DFT results

Crystal, Symmetry, System, Theory, Shear modulus (at small strain) [GPa]
BeCu, No. 221, "(110)[1-11] shear loading, all other σ_ij = 0", r²SCAN, 53
Rh2Si, Pnma, "Co2Si-type structure, axes b < a < c, in shear on (101) along [010], other stresses relaxed", r²SCAN, 119
Al3Ta, No. 139, "D0₂₂, (110)[1-11] shear, other stress components relaxed", r²SCAN, 105